Computed values

Formula  System  Theory  Remark  Result
interstitial H in amorphous In-Ga-Zn oxide (In:Ga:Zn = 2:2:1)  168-atom sample no. 6  HISS + transition-state theory with r2SCAN prefactors  a learned potential made the glass; the activation energy is too high, to judge by measurements; corrected for the glass's own relaxation  log D (base 10, D in cm²/s) for the +1 charge state at 100 °C -17.4; log D (base 10, D in cm²/s) for the +1 charge state at 200 °C -14.0; log D (base 10, D in cm²/s) for the +1 charge state at 300 °C -11.8; log D (base 10, D in cm²/s) for the +1 charge state at 400 °C -10.2
H at an interstitial site in amorphous In-Mg oxide (In:Mg = 5:1 at. ratio)  model 1 (145 atoms/cell)  HSE06 (relaxed in HSE06) + transition-state theory with r2SCAN prefactors  a learned potential made the glass; the activation energy is too high, to judge by measurements on In-Ga-Zn oxides  log D (base 10, D in cm²/s) for the +1 charge state at 100 °C -19.1; log D (base 10, D in cm²/s) for the +1 charge state at 200 °C -15.5; log D (base 10, D in cm²/s) for the +1 charge state at 300 °C -13.3; log D (base 10, D in cm²/s) for the +1 charge state at 400 °C -11.7
H_i in a-In-Ga-Zn-O (In:Ga:Zn = 1:4:1)  model 5 (174 atoms/cell)  DD-PBE0 + transition-state theory with r2SCAN prefactors  a learned potential made the glass; the activation energy is too high, to judge by measurements  log D (base 10, D in cm²/s) for the +1 charge state at 100 °C -20.6; log D (base 10, D in cm²/s) for the +1 charge state at 200 °C -16.4; log D (base 10, D in cm²/s) for the +1 charge state at 300 °C -13.6; log D (base 10, D in cm²/s) for the +1 charge state at 400 °C -11.7
H_i in a-InGaZnO<sub>4</sub> (quench rate 270 K/ps)  model 8 (168 atoms/cell)  DD-PBE0 + transition-state theory with r2SCAN prefactors  a learned potential made the glass; the activation energy is too high, to judge by measurements  log10 of the effective defect diffusivity in cm²/s at 100 °C, Fermi level at the conduction band minimum, including trapping at charge -1 -17.9; log10 of the effective defect diffusivity in cm²/s at 200 °C, Fermi level at the conduction band minimum, including trapping at charge -1 -14.4
H_i in a-In-W-Zn-O (In:W:Zn = 3:1:2)  model 2 (155 atoms/cell)  DD-PBE0 + transition-state theory with r2SCAN prefactors  a learned potential made the glass; the activation energy is too high, to judge by measurements on In-Ga-Zn oxides  log10 of the effective defect diffusivity in cm²/s at 100 °C, Fermi level at the conduction band minimum, including trapping at charge -1 -30.9; log10 of the effective defect diffusivity in cm²/s at 200 °C, Fermi level at the conduction band minimum, including trapping at charge -1 -24.5; log10 of the effective defect diffusivity in cm²/s at 300 °C, Fermi level at the conduction band minimum, including trapping at charge -1 -20.2; log10 of the effective defect diffusivity in cm²/s at 400 °C, Fermi level at the conduction band minimum, including trapping at charge -1 -17.3
H_i in a-In-Ga-Zn-O (In:Ga:Zn = 5:1:3)  model 4 (168 atoms/cell)  r2SCAN + transition-state theory  a learned potential made the glass; the activation energy is too high, to judge by measurements  log D (base 10, D in cm²/s) for the +1 charge state at 100 °C -17.3; log D (base 10, D in cm²/s) for the +1 charge state at 200 °C -14.4; log D (base 10, D in cm²/s) for the +1 charge state at 300 °C -12.4; log D (base 10, D in cm²/s) for the +1 charge state at 400 °C -11.1
H_i in a-In-Ga-Zn-O (In:Ga:Zn = 2:1:1)  model 5 (171 atoms/cell)  HISS + transition-state theory with r2SCAN prefactors  a learned potential made the glass; the activation energy is too high, to judge by measurements  log D (base 10, D in cm²/s) for the +1 charge state at 100 °C -23.2